Computed values

According to r2SCAN, PtCo2Pd [P4mm] (on the lattice of FeCo2Pd) (remark: doubtful: it relaxed to a cell whose proportions differ from the given one's by over 8%) has a lowest zone-centre optic mode frequency (negative when imaginary) of 118.4 cm^-1. According to HSEsol, SrRh2B2N [No. 139] has a lowest zone-centre optic mode frequency (negative when imaginary) of 129.2 cm^-1. According to PBEsol, Sr2Ca4TeSe5 [C2] (+1.12% shear strain between [100] and [010]) has a lowest zone-centre optic mode frequency (negative when imaginary) of 80.50 cm^-1. At the r2SCAN level, scandium indium nitride (Sc3InN4) [No. 221] (under an applied pressure of 6 GPa) shows a lowest zone-centre optic mode frequency (negative when imaginary) of 169.7 cm^-1, a lattice thermal conductivity (κxx + κyy + κzz)/3 at 300 K of 26.04 W/m·K and a lattice thermal conductivity (κxx + κyy + κzz)/3 at 300 K with one isotope per element of 26.07 W/m·K. According to r2SCAN, Ga2ZnGeN4 [I-4] has a lowest zone-centre optic mode frequency (negative when imaginary) of 180.8 cm^-1. According to PET-OMAD-S+D3(BJ) (machine-learned potential), Cd3HgS3Se [No. 156] has a lowest zone-centre optic mode frequency (negative when imaginary) of 21.94 cm^-1, a lattice thermal conductivity (κxx + κyy + κzz)/3 at 300 K of 1.802 W/m·K, a κL (⊥ c, 300 K) of 2.155 W/m·K, a lattice thermal conductivity parallel to c (300 K) of 1.096 W/m·K and a lattice thermal conductivity (κxx + κyy + κzz)/3 at 300 K with one isotope per element of 1.829 W/m·K. At the r2SCAN level, barium calcium zinc germanide (BaCa3Zn4Ge4) [No. 12] (-2.4% strain along [001], no Poisson relaxation) shows a lowest zone-centre optic mode frequency (negative when imaginary) of 59.96 cm^-1. According to PET-OMAD-S (machine-learned potential), TaW2Ga [P4/mmm] has a lowest zone-centre optic mode frequency (negative when imaginary) of 125.7 cm^-1. According to PET-OMat-S (machine-learned potential), ZnSnBi2 intermetallic [No. 122] has a lowest zone-centre optic mode frequency (negative when imaginary) of 33.63 cm^-1. At the r2SCAN level, magnesium cadmium selenide (MgCd2Se3) [No. 36] ((001)-plane biaxial strain: +2%, cell clamped out of plane) shows a lowest zone-centre optic mode frequency (negative when imaginary) of 41.80 cm^-1. According to HSE06, CaLaIrCu [P3m1] has a lowest zone-centre optic mode frequency (negative when imaginary) of 68.38 cm^-1. At the PET-OMat-S (machine-learned potential) level, In2Al3P5 [R3m] shows a lowest zone-centre optic mode frequency (negative when imaginary) of 43.28 cm^-1, a lattice thermal conductivity (κxx + κyy + κzz)/3 at 300 K of 28.23 W/m·K, a κL (⊥ c, 300 K) of 34.80 W/m·K, a lattice thermal conductivity parallel to c (300 K) of 15.09 W/m·K and a lattice thermal conductivity (κxx + κyy + κzz)/3 at 300 K with one isotope per element of 28.30 W/m·K. At the HSE06+D3 level, 1T-platinum disulfide (under +2.25% shear between [1-100] and [0001]) shows a lowest zone-centre optic mode frequency (negative when imaginary) of 325.9 cm^-1. At the PET-OMat-S (machine-learned potential) level, BaLaCu4 intermetallic [No. 191] shows a lowest zone-centre optic mode frequency (negative when imaginary) of 61.86 cm^-1. According to r2SCAN, GaAl2N3 [I4/mmm] (-1.6% biaxial strain in the (001) plane) has a lowest zone-centre optic mode frequency (negative when imaginary) of 216.2 cm^-1, a lattice thermal conductivity (κxx + κyy + κzz)/3 at 300 K of 34.00 W/m·K, a κL (⊥ c, 300 K) of 39.33 W/m·K and a lattice thermal conductivity (κxx + κyy + κzz)/3 at 300 K with one isotope per element of 34.40 W/m·K. At the r2SCAN level, MgLa2Y intermetallic [No. 99] (ε_biax = -0.8% in the (001) plane) shows a lowest zone-centre optic mode frequency (negative when imaginary) of 63.20 cm^-1.